DFT results

Calculations on monoclinic LiCuMgCrO$_{4}$ (P2/m, monoclinic) with r2SCAN+U yield a ρ$_{calc}$ of 4.74 g/cm³ and a decomposition energy ΔE$_{d}$ (compound minus competing phases) of 41 meV atom⁻¹.